Task: estimate the r2SCAN with semicore states result for a Ga atom (bonded to 4 O at 1.79 to 1.88 Å) in amorphous In-Ga oxide (In:Ga = 1:5) (defect-free, quenched sample 3) (remark: such values missed their lab check; a learned potential made the glass).
Answer: ⁷¹Ga QCC (C_Q) -14.0 MHz

Task: estimate the HSE06 on r2SCAN geometries result for a Ga atom (bonded to 4 O; 3.97 Å from the defect) at interstitial H (charge -1; as a hydroxyl; nearest metals Zn at 2.3 Å, Zn at 2.5 Å, Zn at 2.6 Å, Zn at 2.6 Å and Ga at 2.8 Å) in amorphous Ga-Zn mixed oxide with a molar Ga-to-Zn ratio of 1:1 (remark: such values missed their lab check; a learned potential made the glass; metals trap two of the electrons).
Answer: ⁷¹Ga QCC (C_Q) -8.6 MHz

Q: What does LAK on r2SCAN geometries give for a Ga atom (bonded to 4 O; 2.44 Å from the defect) at an O vacancy with one H 3.0 Å away (charge -1; as H on metal; the missing O was bonded to 2 Ga and 2 Zn; the metals nearest to the vacant site are Ga at 1.1 Å, Ga at 1.7 Å, Zn at 2.5 Å, Ga at 3.2 Å and Zn at 3.4 Å) in amorphous Ga-Zn mixed oxide with a molar Ga-to-Zn ratio of 2:1 (remark: such values missed their lab check; a learned potential made the glass; metals trap two of the electrons; includes a lasting rearrangement of the glass)?
A: The ⁷¹Ga QCC (C_Q) is 21.2 MHz.

Q: What does LAK on r2SCAN geometries give for a Ga atom (bonded to 5 O at 1.87 to 1.97 Å) in amorphous Ga2O3 (defect-free, quenched sample 7) (remark: such values missed their lab check; a learned potential made the glass; the sign means little, as η is near 1)?
A: The ⁷¹Ga QCC (C_Q) is 12.9 MHz.

Task: estimate the r²SCAN result for a Ga atom (bonded to 5 O; 2.62 Å from the defect) at an O vacancy (charge +2; the missing O was bonded to 1 In and 2 Ga; nearest metals Ga at 2.1 Å, In at 2.1 Å, Ga at 2.2 Å, Ga at 2.6 Å and Ga at 3.4 Å) in amorphous In-Ga mixed oxide with a molar In-to-Ga ratio of 1:2 (remark: such values missed their lab check; a learned potential made the glass; the sign means little, as η is near 1).
Answer: ⁷¹Ga QCC (C_Q) -5.9 MHz and EFG tensor asymmetry 0.97

Task: estimate the HSE06 on r2SCAN geometries result for a Ga atom (bonded to 6 O; to 4 O without the defect; 3.71 Å from the defect) at an O vacancy holding two H (charge 0; as two H on metals; the missing O was bonded to 2 Ga and 1 Zn; nearest metals Ga at 1.7 Å, Zn at 2.6 Å, Ga at 2.6 Å, Ga at 3.1 Å and Ga at 3.1 Å) in amorphous In-Ga-Zn oxide (In:Ga:Zn = 1:2:1) (remark: such values missed their lab check; a learned potential made the glass; includes a lasting rearrangement of the glass).
Answer: ⁷¹Ga QCC (C_Q) -30.8 MHz

Task: estimate the LAK on r2SCAN geometries result for a Ga atom (bonded to 5 O at 1.87 to 2.20 Å) in amorphous In-Ga-Zn-O (In:Ga:Zn = 1:4:1) (defect-free, quenched sample 8) (remark: such values missed their lab check; a learned potential made the glass).
Answer: ⁷¹Ga QCC (C_Q) 22.4 MHz

Task: estimate the HSE06 on r2SCAN geometries result for a Ga atom (neighbours O at 1.83, 1.88 and 1.94 Å; H at 1.56 Å; nearest metal Zn at 3.02 Å; 1.56 Å from the defect) at an O vacancy with one H 2.7 Å away (charge -1; as H on metal; the missing O was bonded to 1 Ga and 2 Zn; the metals nearest to the vacant site are Ga at 1.4 Å, Zn at 1.8 Å, Ga at 2.9 Å, Zn at 3.4 Å and Ga at 3.7 Å) in a-InGaZnO$_{4}$ at a low density of 5.53 g/cm³ (remark: such values missed their lab check; a learned potential made the glass; metals trap two of the electrons, and in HSE06 such forms are almost never as stable as charge +1).
Answer: ⁷¹Ga QCC (C_Q) 34.4 MHz and EFG tensor asymmetry 0.56

Q: What does LAK on r2SCAN geometries give for a Ga atom (bonded to 5 O at 1.88 to 2.04 Å) in amorphous Ga-Zn mixed oxide with a molar Ga-to-Zn ratio of 5:1 (defect-free, quenched sample 7) (remark: such values missed their lab check; a learned potential made the glass; the sign means little, as η is near 1)?
A: The ⁷¹Ga QCC (C_Q) is 29.1 MHz.

Task: estimate the r²SCAN result for a Ga atom (bonded to 5 O; to 4 O without the defect; 2.98 Å from the defect) at interstitial H (charge -1; as a hydroxyl; nearest metals Ga at 2.4 Å, In at 2.7 Å, Ga at 2.8 Å, Ga at 3.0 Å and Ga at 3.0 Å) in amorphous In-Ga-Zn-O (In:Ga:Zn = 3:2:1) (remark: such values missed their lab check; a learned potential made the glass; metals trap two of the electrons, and in HSE06 such forms are almost never as stable as charge +1).
Answer: ⁷¹Ga QCC (C_Q) 12.0 MHz and EFG tensor asymmetry 0.49

Task: estimate the r²SCAN result for a Ga atom (bonded to 4 O; 3.96 Å from the defect) at an O vacancy holding one H (charge -1; as H on metal; the missing O was bonded to 1 Ga and 3 Zn; nearest metals Zn at 1.9 Å, Zn at 2.0 Å, Ga at 2.1 Å, Zn at 2.7 Å and Ga at 2.8 Å) in amorphous In-Ga-Zn-O (In:Ga:Zn = 1:3:6) (remark: such values missed their lab check; a learned potential made the glass; metals trap two of the electrons, and in HSE06 such forms are almost never as stable as charge +1).
Answer: ⁷¹Ga QCC (C_Q) 21.0 MHz and EFG tensor asymmetry 0.24

Q: What does LAK on r2SCAN geometries give for a Ga atom (bonded to 4 O at 1.84 to 1.88 Å) (the higher in coupling of 2 such) in amorphous In-Ga-Zn-O (In:Ga:Zn = 1:1:4) (defect-free, quenched sample 6) (remark: such values missed their lab check; a learned potential made the glass)?
A: The ⁷¹Ga QCC (C_Q) is 15.1 MHz.